Simulation summary

r2SCAN run on Ti2Pt2GeSi [R3m], (11-20) surface, 6.2 Å film finished: surface energy γ = 2.21 J/m2
MACE-MPA-0 (machine-learned potential) run on W₂VSi₆(010) surface [No. 12], 6.7 Å film finished: surface energy γ = 1.87 J/m2